formula & symmetry & theory & result & expt. \\
\hline
ZrNbNi2Ge4 & P4mm & r²SCAN & fractional change in magnetic moment per fractional change in volume 0.76; modulus of hydrostatic compression 146 GPa & - \\
Ti4CoBi2 & I4/mcm & r²SCAN & Co NQCC (absolute value) 18.3 MHz; highest pure quadrupole resonance frequency of cobalt 3.91 MHz; bismuth electric field gradient (V_zz) 13.0 ×10²¹ V/m²; Bi quadrupolar asymmetry parameter η_Q 0.88; Bi NQCC (absolute value) 133 MHz; highest pure quadrupole resonance frequency of bismuth 20.7 MHz & - \\
Sc4Rh5Al & P4/mmm & r²SCAN & distance between the nearest rhodium and aluminum atoms 2.65 Å; distance between the nearest scandium and rhodium atoms 2.76 Å & - \\
LiSrN & P42/mmc & r²SCAN shifted to the HSE06 gap & n(0) 2.34; electronic dielectric constant 5.47; n(589 nm) 2.72; birefringence in the long-wavelength limit 0.167; double refraction for 589 nm light 0.465; direct absorption edge (α = 1 μm⁻¹) 2.01 eV & - \\
Sc4RhZn & F-43m & r²SCAN & density of electronic states at ε_F 0.95 per eV per atom & - \\
CaCoGe3 & Cmmm & r²SCAN & Co NQCC (absolute value) 40.3 MHz; highest pure quadrupole resonance frequency of cobalt 8.35 MHz & - \\
LaRh2Zn2B & P4/mmm & r²SCAN & reflectivity (450 nm) 47 %; reflectivity (550 nm) 48 %; reflectivity (633 nm) 47 %; reflectivity (650 nm) 46 % & - \\
C19H14FeNO3Re & P-1 & r²SCAN+rVV10 & E_f -0.1 eV/atom & - \\
Sr2Pt6AlB & R-3m & r²SCAN & reflectivity (450 nm) 53 %; reflectivity (550 nm) 55 %; reflectivity (633 nm) 58 %; reflectivity (650 nm) 58 % & - \\
AcRhSbO & P4/nmm & r²SCAN & actinium electric field gradient (V_zz) 16.6 ×10²¹ V/m²; Ac quadrupolar asymmetry parameter η_Q 0.00; rhodium electric field gradient (V_zz) 0.94 ×10²¹ V/m²; Rh quadrupolar asymmetry parameter η_Q 0.00; antimony electric field gradient (V_zz) -4.61 ×10²¹ V/m²; Sb quadrupolar asymmetry parameter η_Q 0.00 & - \\
tetragonal LaC2 & - & r²SCAN & E_f -0.3 eV/atom & formation enthalpy -17 kcal/mol (298 K) \\
Pt3Bi5Te & P2/m & r²SCAN+rVV10 & volume 26 Å³ per atom & - \\